compound & system & theory & remark & result \\
\hline
bare Ru(0001) & reaction [C2H5S]* + Ru(tmm)(CO)3 → [C2H5S]Ru(tmm)(CO)2* + CO (Ru(tmm)(CO)3 = tricarbonyl(trimethylenemethane)ruthenium) at a full inhibitor layer of diethyl sulfide (bound by Et2S → C2H5S* + C2H5*; 2.5 per nm²), 1.57 nm² cell, gas at 10 Pa & transition-state theory on rev-vdW-DF2//r²SCAN+rVV10 & not checked against measurements; an unconfirmed saddle; the product can fall back, so it assumes a further step that takes 1 s; the separated products may be too high; with estimated vibrations & log10(net TOF / s⁻¹) at 150 °C, without competing reactions -11.4; log10(net TOF / s⁻¹) at 250 °C, without competing reactions -11.6; log10(net TOF / s⁻¹) at 350 °C, without competing reactions -10.0 \\
a-HfO$_{2}$ slab with 6.7 surface OH per nm² & reaction [C3H7O]* + HfCl4 → Cl* + [C3H7O]HfCl3 at a full inhibitor layer of isopropanol (bound by iPrOH + OH* → C3H7O* + H2O; 5.0 per nm²), 1.19 nm² supercell, gas pressure 10 Pa & transition-state theory on r²SCAN+rVV10 & not checked against measurements; from a constrained structure, not a true saddle; one patch of a glass that a learned potential made; other bonds change too; the top may be a constrained point on the way into the layer; with estimated vibrations & log10(net TOF / s⁻¹) at 150 °C, without competing reactions -6.8; log10(net TOF / s⁻¹) at 250 °C, without competing reactions -5.7; log10(net TOF / s⁻¹) at 350 °C, without competing reactions -4.9 \\
SiOCH, modeled as methylated amorphous SiO$_{2}$ with 2.8 Si-CH$_{3}$ and 1.4 OH per nm² & reaction [C7H17NO2Si]H* + Ru(EtCp)2 → [C7H17NO2Si]Ru(EtCp)* + EtCpH (Ru(EtCp)2 = bis(ethylcyclopentadienyl)ruthenium) at a full inhibitor layer of (3-aminopropyl)triethoxysilane (bound by APTES + H* → SiC7H18NO2* + C2H6O; 0.7 per nm²), 1.45 nm² supercell, gas pressure 10 Pa & transition-state theory on ωB97M-V//r²SCAN+rVV10 & not checked against measurements; an unconfirmed saddle; one patch of a glass that a learned potential made; the separated products may be too high; the slab may have a lower form; with estimated vibrations & log10(net TOF / s⁻¹) at 150 °C, without competing reactions -24.2; log10(net TOF / s⁻¹) at 250 °C, without competing reactions -18.9; log10(net TOF / s⁻¹) at 350 °C, without competing reactions -15.8 \\
bare W(110) & reaction CH3SO3* → CH3* + SO2* + O* at a full inhibitor layer of methanesulfonic acid (bound by MeSO3H → CH3SO3* + ½ H2; 6.1 per nm²), 1.48 nm² cell & transition-state theory on optB88-vdW//r²SCAN+rVV10 & r2SCAN+rVV10 missed its lab check on layers' densities and losses; faster ways of decomposing weren't searched; other bonds change too; the product can fall back, so it assumes a further step that takes 1 s; the products may lie far above their lowest places; with estimated vibrations & log10(net TOF / s⁻¹) at 150 °C, without competing reactions -10.1; log10(net TOF / s⁻¹) at 250 °C, without competing reactions -8.1; log10(net TOF / s⁻¹) at 350 °C, without competing reactions -6.7; log10(net TOF / s⁻¹) at 450 °C, without competing reactions -5.7 \\
bare TiN(100) surface & reaction [C11H19O2]* + Ru(tmm)(CO)3 → [C11H19O2]Ru(tmm)(CO)2* + CO (Ru(tmm)(CO)3 = tricarbonyl(trimethylenemethane)ruthenium) at a full inhibitor layer of 2,2,6,6-tetramethyl-3,5-heptanedione (enol) (bound by Hthd → C11H19O2* + ½ H2; 1.7 per nm²), 1.78 nm² supercell, gas pressure 10 Pa & transition-state theory on r²SCAN+rVV10 & not checked against measurements; from a constrained structure, not a true saddle; the final products' energy is unknown; with estimated vibrations & log10(net TOF / s⁻¹) at 150 °C, without competing reactions -48.1; log10(net TOF / s⁻¹) at 250 °C, without competing reactions -39.3; log10(net TOF / s⁻¹) at 350 °C, without competing reactions -33.4 \\
clean (111) facet of Cu & reaction HfCp2Me2 → Hf(C5H5)2Me* + Me* (HfCp2Me2 = bis(cyclopentadienyl)dimethylhafnium) at a full inhibitor layer of acetic acid (bound by AcOH → C2H3O2* + ½ H2; 6.7 per nm²), less one molecule per cell,, 1.48 nm² supercell, gas pressure 10 Pa & transition-state theory on r²SCAN+rVV10 & not checked against measurements; an unconfirmed saddle; the inhibitors move aside, over an unknown barrier; the product can fall back, so it assumes a further step that takes 1 s; with estimated vibrations & log10(net TOF / s⁻¹) at 150 °C, without competing reactions -21.7; log10(net TOF / s⁻¹) at 250 °C, without competing reactions -20.3; log10(net TOF / s⁻¹) at 350 °C, without competing reactions -19.3 \\